Calculated properties

Crystal  Symmetry  Case  Method  Calculated lowest direct bandgap [eV]  expt.
wurtzite gallium(III) arsenide  -  -0.75% biaxial strain in the (0001) plane  GW (G0W0@PBE)  1.229  unstrained GaAs (F-43m): band gap = 1.43 eV (bulk)
Li3LaBi2  P-3m1  -2% biaxial strain in the (0001) plane  r2SCAN0  1.840  -